Calculated properties

HSE06 run on V2ScLaO8 (#119) finished: shear modulus (Hill average) = 43.60 GPa, Young's modulus (Hill average) = 117.5 GPa, energy of mixing from LaVO4 and ScVO4 in the I41/amd structure = 63.61 meV/atom, Poisson's ratio (Hill average) = 0.348, longitudinal speed of sound in a polycrystal = 6.617 km/s, transverse speed of sound in a polycrystal = 3.198 km/s
PBEsol run on SnHgSe (#156) finished: shear modulus (Hill average) = 12.12 GPa, Young's modulus (Hill average) = 31.88 GPa, elastic constant C11 = 47.03 GPa, elastic constant C12 = 8.72 GPa, elastic constant C13 = 28.67 GPa, elastic constant C33 = 41.64 GPa
MACE-MPA-0 (machine-learned potential) run on ZnCoY2 (#123) finished: shear modulus (Hill average) = 34.94 GPa, Young's modulus (Hill average) = 90.23 GPa, elastic constant C11 = 129.9 GPa, elastic constant C12 = 45.19 GPa, elastic constant C13 = 51.20 GPa, elastic constant C33 = 97.91 GPa
MACE-MPA-0 (machine-learned potential) run on In4Pt16CeLa3 (#215) finished: shear modulus (Hill average) = 50.42 GPa, Young's modulus (Hill average) = 135.9 GPa, highest zone-centre vibration of the computed cell = 207.7 cm⁻¹, energy of mixing from CePt4In and LaPt4In in the F-43m structure = 0.964 meV/atom, Poisson's ratio (Hill average) = 0.347, longitudinal speed of sound in a polycrystal = 3.805 km/s
PBEsol run on K2Fr4I5Cl (#164) finished: shear modulus (Hill average) = 4.38 GPa, Young's modulus (Hill average) = 11.57 GPa, elastic constant C11 = 15.15 GPa, elastic constant C12 = 7.24 GPa, elastic constant C13 = 9.60 GPa, elastic constant C33 = 13.74 GPa
PET-OMAD-S (machine-learned potential) run on ZrHf3Be8 (#69) finished: shear modulus (Hill average) = 82.07 GPa, Young's modulus (Hill average) = 198.4 GPa, highest zone-centre vibration of the computed cell = 604.4 cm⁻¹, energy of mixing from Be2Hf and Be2Zr in the P6/mmm structure = 0.669 meV/atom, Poisson's ratio (Hill average) = 0.209, longitudinal speed of sound in a polycrystal = 5.470 km/s
MACE-MPA-0 (machine-learned potential) run on In5P4Sb (#44) finished: shear modulus (Hill average) = 24.34 GPa, Young's modulus (Hill average) = 64.32 GPa, Poisson's ratio (Hill average) = 0.321, Vickers hardness (empirical estimate) = 3.675 GPa, longitudinal speed of sound in a polycrystal = 4.378 km/s, transverse speed of sound in a polycrystal = 2.247 km/s
HSE06 run on In3Al2Ga2P2As5 (Cm) finished: shear modulus (Hill average) = 39.82 GPa, Young's modulus (Hill average) = 100.3 GPa, energy of mixing from In3Al4P2As5 and In3Ga4P2As5 in the Cm structure = -0.628 meV/atom, Poisson's ratio (Hill average) = 0.260, Vickers hardness (empirical estimate) = 6.013 GPa, longitudinal speed of sound in a polycrystal = 5.093 km/s
PET-OMat-S (machine-learned potential) run on Au2PdMg8 (#71) finished: shear modulus (Hill average) = 24.48 GPa, Young's modulus (Hill average) = 64.49 GPa, Poisson's ratio (Hill average) = 0.317, longitudinal speed of sound in a polycrystal = 4.118 km/s, transverse speed of sound in a polycrystal = 2.130 km/s, elastic Debye temperature = 264.0 K
PET-MAD-S 1.6 (machine-learned potential) run on AlZn2Ti5 (#139) finished: shear modulus (Hill average) = 54.34 GPa, Young's modulus (Hill average) = 139.4 GPa, elastic constant C11 = 160.6 GPa, elastic constant C12 = 71.67 GPa, elastic constant C13 = 88.68 GPa, elastic constant C33 = 140.7 GPa
SevenNet-0 (machine-learned potential) run on Ni9PtMn2 (#164) finished: shear modulus (Hill average) = 59.78 GPa, Young's modulus (Hill average) = 162.9 GPa, elastic constant C11 = 301.0 GPa, elastic constant C12 = 163.5 GPa, elastic constant C13 = 137.2 GPa, elastic constant C33 = 296.6 GPa
Stillinger-Weber (force field) run on Hg2Zn3Se2Te3 (#8) finished: shear modulus (Hill average) = 21.12 GPa, Young's modulus (Hill average) = 56.13 GPa, highest zone-centre vibration of the computed cell = 301.4 cm⁻¹, Poisson's ratio (Hill average) = 0.329, longitudinal speed of sound in a polycrystal = 3.512 km/s, transverse speed of sound in a polycrystal = 1.775 km/s
PET-OMat-S (machine-learned potential) run on MnMoFe2 (#71) finished: shear modulus (Hill average) = 75.17 GPa, Young's modulus (Hill average) = 197.1 GPa, elastic constant C11 = 305.2 GPa, elastic constant C12 = 67.45 GPa, elastic constant C13 = 148.7 GPa, elastic constant C33 = 226.3 GPa
MACE-MPA-0 (machine-learned potential) run on SnHgCu2SeS3 (#8) finished: shear modulus (Hill average) = 19.36 GPa, Young's modulus (Hill average) = 52.08 GPa, highest zone-centre vibration of the computed cell = 300.3 cm⁻¹, energy of mixing from Cu2HgSnSe4 and Cu2HgSnS4 in the I-42m structure = 0.551 meV/atom, Poisson's ratio (Hill average) = 0.345, longitudinal speed of sound in a polycrystal = 3.805 km/s
MACE-MPA-0 (machine-learned potential) run on VIr8 (I4/mmm) finished: shear modulus (Hill average) = 209.9 GPa, Young's modulus (Hill average) = 534.9 GPa, elastic constant C11 = 676.8 GPa, elastic constant C12 = 222.7 GPa, elastic constant C13 = 282.2 GPa, elastic constant C33 = 626.0 GPa
MACE-MPA-0 (machine-learned potential) run on Pb2CoZnCu4Se8 (#38) finished: shear modulus (Hill average) = 11.64 GPa, Young's modulus (Hill average) = 32.31 GPa, highest zone-centre vibration of the computed cell = 221.2 cm⁻¹, energy of mixing from Cu2CoPbSe4 and Cu2ZnPbSe4 in the I-42m structure = -0.353 meV/atom, Poisson's ratio (Hill average) = 0.388, longitudinal speed of sound in a polycrystal = 3.226 km/s
PET-MAD-S 1.6 (machine-learned potential) run on CuAu4Pd3 (#12) finished: shear modulus (Hill average) = 35.93 GPa, Young's modulus (Hill average) = 99.11 GPa, Poisson's ratio (Hill average) = 0.379, longitudinal speed of sound in a polycrystal = 3.483 km/s, transverse speed of sound in a polycrystal = 1.536 km/s, elastic Debye temperature = 205.0 K
SevenNet-l3i5+D3(BJ) (machine-learned potential) run on SnFeNbLi (#216) finished: shear modulus (Hill average) = 23.72 GPa, Young's modulus (Hill average) = 68.35 GPa, elastic constant C11 = 226.1 GPa, elastic constant C12 = 174.8 GPa, elastic constant C44 = 22.51 GPa, Poisson's ratio (Hill average) = 0.441
r2SCAN run on Ga3Cu2NiZrSc2 (#38) (remark: doubtful) finished: shear modulus (Hill average) = 56.78 GPa, Young's modulus (Hill average) = 147.3 GPa, Poisson's ratio (Hill average) = 0.297, longitudinal speed of sound in a polycrystal = 5.424 km/s, transverse speed of sound in a polycrystal = 2.912 km/s, elastic Debye temperature = 385.2 K
PET-OMAD-S (machine-learned potential) run on Pt10Mo5Ta (#71) finished: shear modulus (Hill average) = 119.1 GPa, Young's modulus (Hill average) = 311.8 GPa, highest zone-centre vibration of the computed cell = 218.8 cm⁻¹, energy of mixing from Mo3Pt5 and Ta3Pt5 in the Cmmm structure = 24.00 meV/atom, Poisson's ratio (Hill average) = 0.308, longitudinal speed of sound in a polycrystal = 4.889 km/s
PBEsol run on Fe4Si7Ge (#44) finished: shear modulus (Hill average) = 68.00 GPa, Young's modulus (Hill average) = 176.9 GPa, highest zone-centre vibration of the computed cell = 507.1 cm⁻¹, energy of mixing from FeGe2 and FeSi2 in the P42/mnm structure = 7.088 meV/atom, Poisson's ratio (Hill average) = 0.301, longitudinal speed of sound in a polycrystal = 7.155 km/s
PET-OMat-S (machine-learned potential) run on Ni2Rh2AsP (#99) finished: shear modulus (Hill average) = 73.90 GPa, Young's modulus (Hill average) = 198.2 GPa, elastic constant C11 = 270.6 GPa, elastic constant C12 = 165.2 GPa, elastic constant C13 = 157.8 GPa, elastic constant C33 = 383.6 GPa
MACE-MPA-0 (machine-learned potential) run on MoMnFeGa (F-43m) finished: shear modulus (Hill average) = 79.80 GPa, Young's modulus (Hill average) = 210.9 GPa, elastic constant C11 = 250.5 GPa, elastic constant C12 = 170.0 GPa, elastic constant C44 = 125.8 GPa, Poisson's ratio (Hill average) = 0.321
EAM (force field) run on Ni2Cu2Au5 (#44) finished: shear modulus (Hill average) = 34.41 GPa, Young's modulus (Hill average) = 95.52 GPa, highest zone-centre vibration of the computed cell = 175.6 cm⁻¹, energy of mixing from Au5Cu4 and Au5Ni4 in the I4/mmm structure = 1.364 meV/atom, Poisson's ratio (Hill average) = 0.388, longitudinal speed of sound in a polycrystal = 3.485 km/s